Computed values

| crystal | space group | system | method | remark | result | observed |
|---|---|---|---|---|---|---|
| HfCu₆Sb | P4/mmm | - | r²SCAN | - | ΔEf 0.04 eV atom⁻¹ | - |
| Sc₃Sn | Pm3̄m | - | vdW-DF-C09 | - | cell volume per atom 22.1 Å³/atom | - |
| Fe₆In₂SnPb₃ | Imm2 | - | optB86b-vdW | not the ground state | DOS near EF (about ±0.4 eV) 0.755 states/eV per atom; spin polarization near the Fermi level -34.09 %; maximum local spin moment 2.213 Bohr magnetons | - |
| Ta₄Ru | I4/m | - | HSE06 | - | second-order elastic constant C33 362.5 GPa; second-order elastic constant C44 94.52 GPa; VRH Poisson's ratio 0.334; longitudinal wave velocity of the polycrystalline aggregate 4.678 km/s; polycrystalline transverse sound velocity 2.337 km/s; Debye temperature from elastic constants 303.5 K | - |
| Sr3AsClBr2 | P4/mmm | - | PBEsol | - | cell volume per atom 33.0 Å³/atom | - |
| wurtzite CdSe | - | -1.2% uniaxial strain along [1-100] | OFR2 | - | electron effective mass 0.08 m_0 | unstrained CdSe (P63mc): electron mass = 0.13 m_e (mean value) |
| Ti4AgAl5 | P4/mmm | +1.6% uniaxial strain along [001] | EAM (force field) | - | total energy per atom referenced to zero strain 0.516 meV per atom; uniaxial stress σ (positive in tension) 0.568 GPa | - |
| PSeO | I4/mmm | - | PBEsol | - | ΔEf -0.22 eV atom⁻¹ | - |